First-principles data

r2SCAN+D3(BJ) gives monoclinic ZnAsS3 in C2/m (+0.5% (001) biaxial strain) a lowest optical phonon at the zone centre (negative if imaginary) of 51.41 cm⁻¹.
PET-OMat-S (machine-learned potential) gives tetragonal BaFe2PAs in I4mm (uniaxial strain ∥ [100]: +1.5%, transverse dimensions constant) a lowest optical phonon at the zone centre (negative if imaginary) of 88.09 cm⁻¹.
r2SCAN predicts that Na2MgSnSe4 in I-4 (at 2 GPa) has a lowest optical phonon at the zone centre (negative if imaginary) of 58.42 cm⁻¹, a mean electronic relative permittivity of 4.854, a long-wavelength refractive index (mean over directions) of 2.203 and a birefringence (extraordinary less ordinary index) of -0.042.
r2SCAN predicts that BaAl2Ge2O8 in P-3 has a lowest optical phonon at the zone centre (negative if imaginary) of 78.63 cm⁻¹.
r2SCAN predicts that monoclinic Ca3CoC4 in C2/m (+1% (100) biaxial strain, out-of-plane dimension fixed) has a lowest optical phonon at the zone centre (negative if imaginary) of 73.81 cm⁻¹.
r2SCAN predicts that rhombohedral Na2SrSnCl6 in R3 has a lowest optical phonon at the zone centre (negative if imaginary) of 67.17 cm⁻¹.
PBEsol gives tetragonal MgZr4Ag in P4/mmm a lowest optical phonon at the zone centre (negative if imaginary) of 61.89 cm⁻¹, a resistivity from phonons at 300 K (in the basal plane) of 46.17 μΩ cm, a resistivity from phonons at 300 K (along c) of 49.51 μΩ cm and an electrons' mean free path at 300 K of 3.649 nm.
PET-MAD-S 1.6+D3(BJ) (machine-learned potential) gives monoclinic Li2Ga2Se3Te in C2 a lowest optical phonon at the zone centre (negative if imaginary) of 62.79 cm⁻¹.
r2SCAN predicts that monoclinic KLa2NbO6 in C2/m (-1% (001) biaxial strain) has a lowest optical phonon at the zone centre (negative if imaginary) of 97.18 cm⁻¹.
LDA gives orthorhombic ordered PbGe0.25Sn0.75 in Amm2 a lowest optical phonon at the zone centre (negative if imaginary) of 23.33 cm⁻¹.
MACE-MPA-0 (machine-learned potential) predicts that tetragonal KSr2SbO in P4/mmm has a lowest optical phonon at the zone centre (negative if imaginary) of 48.32 cm⁻¹.
PET-MAD-S 1.6 (machine-learned potential) predicts that tetragonal HfIr2Zn in P4/mmm has a lowest optical phonon at the zone centre (negative if imaginary) of 109.6 cm⁻¹.